Calculated properties

r2SCAN+rVV10 gives a ferroelectric o-phase (Pca21) HfO₂ (111) layer between two grounded Ru (0001) contacts (6 cation planes thick, hcp Ru strained to fit the film, abrupt single-domain model, polarization counted from cubic fluorite, with 1/2 H added for each outermost cation at its top interface, polarized toward the top interface, at the interface that the polarization points toward) (remark: not checked against measurements) a height of the film's outermost O atom relative to its last cation plane of 0.85 Å.